According to PET-MAD-S 1.6 (machine-learned potential), TiGeSi(110) [#22] (film thickness 6.4 Å) has a surface energy per unit area of 1.62 J m-2. At the DFT (PBEsol) level, the (100) surface of Re2SiGe [P21] (4.9 Å film) (remark: doubtful: it includes the strain energy of another functional's geometry) shows a surface energy per unit area of 1.89 J m-2. According to DFT-LDA, the (100) surface of InB2P3 [Imm2] (3.4 Å film) (remark: doubtful: it includes the strain energy of another functional's geometry) has a surface energy per unit area of 0.97 J m-2. According to PET-OMat-S (machine-learned potential), B1 LiCl(110) (film thickness 7.2 Å) has a surface energy per unit area of 0.28 J m-2. According to DFT (PBE), the (100) surface of ZrGa3 [I4/mmm] (9.7 Å film) has a surface energy per unit area of 1.45 J m-2. At the RPBE level, PdNiGeSi(100) [#31] (film thickness 7.0 Å) (remark: doubtful: it includes the strain energy of another functional's geometry) shows a surface energy per unit area of 1.14 J m-2. According to revPBE, the (10-11) surface of Rb2CO3 [P63/mcm] (4.1 Å film) (remark: doubtful: it includes the strain energy of another functional's geometry) has a surface energy per unit area of -0.03 J m-2. At the DFT (PBEsol) level, beta-NaBH4(001) [#137] (film thickness 14.5 Å) shows a surface energy per unit area of 0.16 J m-2.